DFT results

r2SCAN run on Pd3CuAl6 (space group P-3m1) finished: width of the energy window where the principal components of Re ε differ in sign = 0.00 eV, CIE 1976 a,b chroma = 33, perceptual lightness L* = 82, a* (+ red, − green) = 19, yellowness (b*) = 28, minimum plasma energy over polarizations = 5.86 eV
r2SCAN with independent particles and G0W0's gap run on Ca3SnH2 (space group Cmcm) finished: high-frequency dielectric constant ε∞ in the independent-particle approximation = 10.25
HSE06 run on KNaAl2Te4 (space group P4/mcc, #124) finished: calculated lowest direct bandgap = 2.23 eV
r2SCAN+rVV10 run on NaMgPO4 (space group P21, #4) finished: E_f = -2.69 eV per atom
r2SCAN run on Y2HfZrSb2 (space group P-4m2) finished: density = 7.56 g/cm3, cohesive energy = 5.13 eV per atom, N(EF) = 0.719 per eV per atom
r2SCAN run on NaNO (space group P-1, #2) finished: cell volume per atom = 11.6 Å³/atom
G₀W₀@r2SCAN (with r2SCAN's spin-orbit coupling added) run on RbSbF6 (space group R-3, #148) finished: calculated G0W0+SOC direct band gap = 10.56 eV, calculated ΔEg (direct minus fundamental, SOC-corrected G0W0) = 0.03 eV
HSE06 run on Na6MgCl8 (space group Fm-3m) finished: calculated band gap = 6.66 eV
r2SCAN run on Y2C electride (space group R-3m) finished: E_f = -0.42 eV per atom
r2SCAN run on NaBa3S3Br (space group R3m, #160) finished: E_f = -2.21 eV per atom
r2SCAN run on LiMgNb3O9 (space group Cc) finished: net magnetic moment μ = 0.00 Bohr magnetons per atom
rev-vdW-DF2 run on TlPb3Se3F (space group P3m1) finished: cell volume per atom = 27.6 Å³/atom